{"formula": "magnesium zinc oxide (Mg3ZnO4)", "sg": "P-43m, cubic", "case": "Al-for-Zn substitution, growth conditions giving the lowest defect formation energy", "xc": "r2SCAN with HSE06 band edges", "remark": "further charges may be stable", "formation energy at the VBM for charge state +1 [eV]": -3.00, "formation energy at the VBM for charge state 0 [eV]": 1.33}
{"formula": "cubic double perovskite strontium aluminum niobate", "case": "interstitial H", "xc": "r2SCAN with HSE06 band edges", "ε(+1/0) − Ev [eV]": 3.71, "donor ionization energy (+1/0) [eV]": 0.81, "acceptor ionization energy (0/-1) [eV]": 3.89, "Ec − ε(0/-1) [eV]": 0.62}